Ho2CoGa6Si4 (space group R-3m, No. 166) by DFT-PBE -> formation energy -0.3 eV/atom
Fe2CoNi (space group P3m1, No. 156) by AM05 (remark: doubtful: it includes the strain energy of another functional's geometry) -> formation energy 0.1 eV/atom